Calculated properties

amorphous SiO₂ with 4.1 OH/nm², reaction [C2H3O2]* + Ru(acac)3 → acac* + [C2H3O2]Ru(acac)2 (Ru(acac)3 = tris(acetylacetonato)ruthenium) at a full inhibitor layer of acetic acid (bound by AcOH + OH* → C2H3O2* + H2O; 3.4 per nm²), supercell area of 1.45 nm²
functional: HSE06-D3(BJ)//r²SCAN+rVV10
remark: not checked against measurements; one patch of a glass that a learned potential made; the slab has a lower form
reaction energy (from the separated reactants to the adsorbed products): 0.95 eV
reaction energy (from the separated reactants to the separated products): 0.62 eV

conversion of adsorbed CH₃C(CH₂)O and adsorbed oxygen into adsorbed CH₃C(CH)O and adsorbed OH on Mo(110)
functional: optB88-vdW//rev-vdW-DF2
remark: not checked against measurements
reaction energy (each species adsorbed separately): 0.74 eV

the reaction BH2N(C(CH3)(NCH3))(CH3)* → Me-amd* + BH2* on Ru(10-15), Me-amd: N,N'-dimethylacetamidinate
functional: RPBE//rev-vdW-DF2
remark: not checked against measurements
reaction energy (each species adsorbed separately): -0.69 eV

clean W(110), reaction [C5H7O2]* + HfCpCl3 → Cl* + [C5H7O2]Hf(C5H5)Cl2* (HfCpCl3 = trichloro(cyclopentadienyl)hafnium) at a full inhibitor layer of acetylacetone (enol) (bound by Hacac → C5H7O2* + ½ H2; 2.7 per nm²), supercell area of 1.48 nm²
functional: r²SCAN+rVV10
remark: not checked against measurements
reaction energy (from the separated reactants to the adsorbed products): 0.03 eV

amorphous Si₃N₄ surface with 4.3 NH₂ nm⁻² and 4.3 NH nm⁻², reaction NH2* + nPrCOOH → C4H7O2* + NH3 (nPrCOOH = butanoic acid), supercell area of 1.16 nm²
functional: ωB97M-V//r²SCAN+rVV10
remark: not checked against measurements; its edge-sharing tetrahedra may be unusually reactive; one patch of a glass that a learned potential made; the slab has a lower form
reaction energy (from the separated reactants to the adsorbed products): -1.06 eV
reaction energy (from the separated reactants to the separated products): -0.83 eV
desorption energy of the gaseous product: 0.24 eV

AlN(101̄0) surface with every top-layer Al capped by one NH₂ and every top-layer N capped by one H, reaction N-H* + N-AlMe2* → (N)2AlMe* + CH4 (later ligand exchange; following N-H* + AlMe3 → N-AlMe2* + CH4; the grafted Al is bonded to one N and one NH2 of the surface), surface supercell of 0.93 nm²
functional: HSE06-D3(BJ)//r²SCAN+rVV10
remark: not checked against measurements
reaction energy (to the separated products): 0.76 eV
reaction energy (to the separated products, at the best site found): 0.36 eV
reaction energy (to the adsorbed products, before desorption): 0.61 eV
desorption energy of the gaseous product: 0.15 eV

SiH₂Cl₂(ads) → SiHCl₂(ads) + H(ads) on CoSi(100) with mixed Co/Si termination
functional: optB88-vdW//rev-vdW-DF2
remark: not checked against measurements
reaction energy (each species adsorbed separately): 0.06 eV

Nb(110) with a terrace F density of 3.3 per nm², etch step *NbF3 + *F → NbF4(g) (the Nb is an adatom, and takes F from the terrace), cell area 1.23 nm²
functional: RPBE//r²SCAN+rVV10
remark: not checked against measurements; the initial surface has a lower form; the product is barely a minimum
reaction energy (to the adsorbed products, before desorption): 0.28 eV

glassy Ta₂O₅, reaction Ta-O + H2O → Ta-OH + H-O of one molecule with one Ta-O bond, single typical site: bond length 2.05 Å, Ta under attack with 6 O neighbors, departing O with 3 Ta neighbors and angles to the bond of 108° and 124°
functional: PBE0-D3(BJ) on r²SCAN+rVV10 geometries
remark: the same calculation in r2SCAN+rVV10 missed its lab check on reaction energies; a learned potential made the glass; other bonds change too; the search is unsure in glasses with a metal; the attacked bond doesn't fully break
reaction energy (from the free gas and the empty glass, negative if favourable): 0.09 eV

H-covered Si(001)-2×1, reaction H* + H* → H2(g) (recombinative desorption) with one atom from each of two neighbouring top atoms that aren't dimerised (SiH-H and GeH-H), 2.36 nm² cell
functional: RPBE//r²SCAN+rVV10
remark: not checked against measurements
reaction energy (to the separated products): -0.23 eV
reaction energy (to the adsorbed products, before desorption): -0.20 eV
desorption energy of the gaseous product: -0.03 eV

otherwise Cl-passivated Ge(001)-2×1 surface, reaction BH3(g) → BH2* + H* (dissociative adsorption) at the two atoms of one dimer (bare Ge and bare Ge), surface supercell of 2.56 nm²
functional: rev-vdW-DF2//r²SCAN+rVV10
remark: not checked against measurements; other bonds change too
reaction energy (from the separated reactants to the product): -1.34 eV

the reaction CH2N* → HCN* + H* on N/Ti-terminated TiN(100)
functional: r²SCAN+rVV10//rev-vdW-DF2
remark: not checked against measurements
reaction energy (each species adsorbed separately): 0.81 eV

AlH(CH₃)₂I(ads) → AlH(CH₃)₂(ads) + I(ads) on Al-terminated γ-TiAl(110)
functional: rev-vdW-DF2
remark: this method puts whole depositions too far uphill; an adsorbate has partly split
reaction energy (each species adsorbed separately): -0.04 eV

CH₃C(N)NH₂(ads) → CH₃C(N)NH(ads) + H(ads) on CoAl(110) with mixed Al/Co termination
functional: RPBE//rev-vdW-DF2
remark: not checked against measurements
reaction energy (each species adsorbed separately): -0.22 eV

surface step SiH₄* + I* ⟶ SiH₃* + HI* on NbSi₂(101̄2) terminated by Si
functional: r²SCAN+rVV10//rev-vdW-DF2
remark: not checked against measurements
reaction energy (each species adsorbed separately): 1.34 eV

bare rutile TiO2(110), etch step HCl(g) → Cl (on 1 Ti) + H (on 1 O) (HCl splitting its H-Cl bond, starting over Ti and O), 1.15 nm² cell
functional: rev-vdW-DF2//r²SCAN+rVV10
remark: not checked against measurements; sensitive to the slab's thickness
reaction energy (from the separated reactants to the product): -1.33 eV

Cu(100) with a terrace I density of 1.0 per nm², etch step *CuI + *I → CuI2(g) (the Cu is an adatom, and takes I from the terrace), cell area 1.01 nm²
functional: RPBE//r²SCAN+rVV10
remark: not checked against measurements; the open-shell product is less sure
reaction energy (to the separated products): 2.39 eV
desorption energy of the gaseous product: 2.30 eV

amorphous HfO₂ with 6.7 OH/nm², reaction O-H* + AlMe2(OiPr) → O-AlMe2* + iPrOH (AlMe2(OiPr) = isopropoxodimethylaluminium), supercell area of 1.19 nm²
functional: ωB97M-V//r²SCAN+rVV10
remark: not checked against measurements; one patch of a glass that a learned potential made
reaction energy (from the separated reactants to the adsorbed products): -2.19 eV
reaction energy (from the separated reactants to the separated products): -1.68 eV
desorption energy of the gaseous product: 0.51 eV

surface reaction Al(CH₃CH(CH₂)CH₃)Cl(ads) → AlCl(ads) + CH₃CH(CH₂)CH₃(ads) on RhAl(110) with Al/Rh termination
functional: optB88-vdW//rev-vdW-DF2
remark: this method puts whole depositions too far uphill
reaction energy (each species adsorbed separately): 0.11 eV

TaNF₄* → TaNF₃* + F* on the N-terminated ε-TaN(101̄1) surface
functional: optB88-vdW//rev-vdW-DF2
remark: this method puts whole depositions too far uphill
reaction energy (each species adsorbed separately): -1.05 eV

amorphous WO3 with 4.1 OH per nm² (a model of tungsten's native oxide), reaction MoO2Br2 → MoO2Br* + Br*, 1.46 nm² cell
functional: HSE06-D3(BJ)//r²SCAN+rVV10
remark: not checked against measurements; a structure isn't fully relaxed; one patch of a glass that a learned potential made
reaction energy (from the separated reactants to the adsorbed products): -0.68 eV

borophosphosilicate glass (Si₂₈B₆P₄O₇₅, B:P:Si = 3:2:14), reaction B-O + H2 → B-H + H-O of one molecule with one B-O bond, single site picked for low TS energy, d(B–O) = 1.37 Å, attacked B coordination 3 O, leaving O coordination 1 B + 1 Si, ∠B–O–Si = 129°
functional: r²SCAN on r²SCAN+rVV10 geometries
remark: the same calculation in r2SCAN+rVV10 missed its lab check on reaction energies; the glass is a bond-switching model
reaction energy (from the free gas and the empty glass, negative if favourable): 0.53 eV

the reaction CH2NCH2* → CH2N* + CH2* on Si-terminated NiSi2(111)
functional: optB88-vdW//rev-vdW-DF2
remark: not checked against measurements
reaction energy (each species adsorbed separately): 0.34 eV

otherwise H-covered Si(001)-2×1, reaction CH3* + H* → CH4(g) (recombinative desorption) at facing atoms of two dimer rows (Ge-CH3 and Ge-H), 2.36 nm² cell
functional: rev-vdW-DF2//r²SCAN+rVV10
remark: not checked against measurements; a state with two lone dangling bonds may have a lower, spin-polarized form
reaction energy (to the separated products): 1.29 eV
reaction energy (to the adsorbed products, before desorption): 1.14 eV
desorption energy of the gaseous product: 0.15 eV